DFT results

Within HSE06, intermetallic SrCoGa₅ in P4/mmm, No. 123 is found to have a density of states within about 0.4 eV of the Fermi level of 0.316 states/eV per atom.

Au3In5Sb in Imm2 was studied in HSE06 (remark: doubtful: it includes the strain energy of another functional's geometry), where its energy of formation equals -0.22 eV/atom.

A neutral O vacancy in H2Cu3O2F4 in P21/c (44-atom cell, from the pure elements) was studied in PBEsol (remark: not the ground state), where its defect formation energy equals 2.55 eV.

A neutral Mg vacancy (next to 12 Mg) in Mg7In in Fm-3m (64-atom cell, Mg-rich) was studied in MS-PBEl (remark: doubtful), where its defect formation energy equals 1.12 eV.

Within HSE06, the (001) surface of NbMn4P2 in P42/mnm (9.0 Å film) is found to have a calculated band gap of 0.00 eV.

Within HSE06, a neutral missing magnesium atom in a sheet of MgSn₃O₄ (magnesium tin oxide) (32-atom supercell) is found to have a height between the outermost atoms of 2.559 Å, a mean outward shift of the defect site's first shell of neighbours of 0.180 Å and a largest shift of a host atom of 0.418 Å.

Within HSE06, the (110) face of intermetallic Ru₄NiAl₅ in P4/mmm, No. 123 (8.4 Å thin film) (remark: doubtful: it includes the strain energy of another functional's geometry) is found to have a surface energy of 2.38 J/m2.

Within r2SCAN+D3(BJ), Mo₃TiS₇Se in Pm, No. 6 is found to have a lattice constant a of 5.606 Å, a lattice constant b of 3.214 Å and a lattice constant c of 12.26 Å.

Substitutional iridium on the platinum site in Cu3Au-type Pt₃Ti (1 out of 24) was studied in r2SCAN, where its substitution energy equals 0.04 eV.

Substitutional chlorine on the selenium site (site 1 of 2) in Sc₅SbSe₄ in C2/m, No. 12 (1 out of 12) was studied in r2SCAN, where its substitution energy equals 0.90 eV.

Within HISS, the (001) face of KAuS₃ (potassium gold sulfide) in C2/c, No. 15 (6.9 Å thin film) is found to have a calculated smallest direct gap of 3.723 eV.

Substitutional nitrogen on the oxygen site (site 1 of 2) in K₂Zn₃O₄ (potassium zinc oxide) in C2/c, No. 15 (1 out of 16) was studied in r2SCAN, where its lattice constant a equals 14.81 Å, its lattice constant b equals 6.343 Å, its lattice constant c equals 5.746 Å, its mean distance from the doped site to its 3 nearest neighbours equals 1.972 Å and its change in volume per atom equals 0.853 %.